Computed values

r2SCAN run on PbTe(112̄0) surface (space group P6₃/mmc, #194), d_slab = 6.7 Å finished: work function = 4.46 eV; vs observed: PbTe (cubic, Fm-3m): work function 5 eV (298 K)
PBEsol run on RuO₂(100) surface (space group P4₂/mnm, #136), d_slab = 11.2 Å finished: work function = 5.69 eV; vs observed: RuO2 (P42/mnm): work function 4.95 eV (uniformly oxidised above 600 C)
HSE06 run on NbRhAl₂, (110)-oriented film, thickness: approx. 8 Å, indexing: ordered cell, substitution: Cu for outermost Al finished: work function = 4.24 eV
PBEsol run on IrAlO4 (space group Cmmm), (100) surface, 12.4 Å film finished: work function = 7.22 eV
optPBE-vdW run on Ag4Zn5, (100) film, about 8 Å thick ({110} on the underlying cubic axes), with Mg for the outermost Ag finished: work function = 3.80 eV
PBEsol run on MgSc₂Ir, (110)-oriented film, thickness: approx. 9 Å, indexing: ordered cell, substitution: Rh for outermost Ir finished: work function = 3.63 eV
BEEF-vdW run on Ni3Cu2Al (space group P-3m1), (0001) surface, 12.3 Å film finished: work function = 5.05 eV
HSE06 run on Pd₃Se₂(100) surface (space group Cmcm, #63), d_slab = 7.1 Å finished: work function = 5.09 eV